According to ωB97M-V//ωB97X-D3(BJ), Br atom loss from gaseous SbCl2Br to form SbCl2 (remark: not checked against measurements) has a bond dissociation energy D_0 of 2.69 eV.
According to transition-state theory on r2SCAN+rVV10, one HCl molecule in a-SiO2 with OH:Si = 1:6 (Si36O75H6 cell) (at the bottleneck of one simulation cell, centered 0.51 Å from the nearest atom of the unperturbed glass, shortest guest–host contact H···O 1.60 Å) (remark: not checked against measurements; the glass is a bond-switching model; the top is approximate, as no saddle converged; uncertain by an order of magnitude or more; a real film may be far more permeable) has a log₁₀[P/(mol m⁻¹ s⁻¹ Pa⁻¹)] (that cell, dilute gas, 200 °C) of -23.3 and a log₁₀[P/(mol m⁻¹ s⁻¹ Pa⁻¹)] (that cell, dilute gas, 400 °C) of -20.8.
At the LAK + Landauer transport level, the asymmetric 90° grain boundary (-2 -2 1)/(1 2 -2) in C49 ZrSi2 (remark: the same calculation in r2SCAN missed its lab check on pure metals' clean boundaries; nearly the same lattice carries on across it, as at a twin) shows a Sharvin-corrected specific resistance of 2.84 fΩ m², an average reflection probability R for electrons incident from the (-2 -2 1) grain of 46.0 %, an average reflection probability R for electrons incident from the (1 2 -2) grain of 51.9 % and a ballistic Landauer conductance per unit area of 0.1723 ×10¹⁵ S/m².
At the ωB97M-V/SMD//B3LYP-D4 level, the third transition state in the aqueous cleavage of the Si-Si bond of SiH3-SiH3 (a cluster model of silicon) by HF2⁻ (3 further explicit waters, etchant at 1 mol/L, associative path; at this point: Si-F forms and H transfer) shows a partial charge on the central Si from IAO population analysis of 1.07 e, a charge of the departing Si atom in the intrinsic atomic orbital basis of -0.30 e and a Wiberg index of the developing Si···F bond of 0.14.
According to ωB97X-D3(BJ) (ωB97X-V for some structures), the gas-phase oxidative addition MoCp(CO)(NO) + CH4 → MoH(CH3)Cp(CO)(NO) has a ΔS_r(T = 298 K, P = 1 bar) of -149.7 J/(mol K) and a ZPE contribution to the enthalpy of reaction of 3.1 kJ/mol.
According to r2SCAN on HSE06 geometries, a Cu-for-In substitution in bixbyite indium oxide (charge -1, spin 1/2, on the In site with 6 O at a mean 2.19 Å, about C2 symmetry, nucleus: In with 6 O at 2.13 to 2.27 Å, 3.41 Å from the atom with the most spin, mean of 2 alike) (remark: the isotropic part lacks core polarization) has a Fermi contact hyperfine parameter a of ¹¹⁵In of -17.2 MHz and an anisotropic ¹¹⁵In hyperfine interaction constant b (A∥ = a + 2b) of 0.24 MHz.
At the LAK level, Ru2P (space group Pnma) (r2SCAN structure, axes b < a < c) shows an average Fermi velocity of 2.27 ×10⁵ m/s.
According to r2SCAN ΔSCF on r2SCAN+rVV10 geometries, a C atom (bonded to H and 2 C; one of 3 alike) of intact adsorbed pyridine on bare (111)-oriented aluminum surface (coverage = 0.91/nm2) (remark: not checked against measurements) has an initial-state part of the C 1s shift (relative to C bonded to H and 2 C in gaseous pyridine, 1.39 and 1.39 Å from its heavy neighbours, after adding the adsorbate-free surface's work function) of 1.47 eV.